First-principles data

Crystal  Case  Method  Result
SiO2(101) surface (α-cristobalite) bearing 4.9 OH/nm² as single silanols  reaction O-H* + YCp3 → O-Y(C5H5)2* + CpH (first ligand exchange), surface cell area 1.63 nm²  r2SCAN+rVV10  d(Y-O) of the new bond, product 2.17 Å
second transition state in the aqueous cleavage of the Si-O bond of Si(OH)3-OSiH3 (a cluster model of SiO2) by OH⁻ with N(CH3)4⁺  3 further explicit waters, etchant at 1 mol/L, its parts already together, associative path; at this point: Si-O breaks  ωB97M-V/SMD//B3LYP-D4  bond order (Wiberg) of the Si–O linkage to the departing fragment 0.24; q_IAO(central Si) 1.88 e; leaving-oxygen IAO charge -1.06 e